First-principles data

HfGeSi2O8 (Pm) | DFT (PBE) | average of the 6 shortest interatomic distances from the Hf site: 2.051 Å
HfSn₃S₆Se₂ (Cm, no. 8) | DFT (PBEsol) | average of the 6 shortest interatomic distances from the Hf site: 2.578 Å